Simulation summary

1. IrAl (Pm-3m), free-standing 1.82 nm thick (111) film, 21 atomic layers, both faces Al-terminated: r2SCAN (remark: not checked against measurements) excess energy with respect to bulk at 0 K with metallic aluminum as the reference for surplus atoms 0.128 eV atom⁻¹, surface energy per nominal area at 0 K (excess atoms referenced to Al metal) 1.39 J/m²